Computed values

crystal  system  theory  ⁶⁹Ga nuclear quadrupole coupling eQV_zz/h [MHz]  net unpaired spin inside the atomic Voronoi polyhedron [electrons]
hexagonal GaN  Mn_Ga center, charge +2, spin 1, about C3v symmetry, nucleus: Ga with 4 N at 1.94 to 1.97 Å, 6.08 Å from the atom with the most spin, mean of 6 alike  r²SCAN on HSE06 geometries  6.65  0.000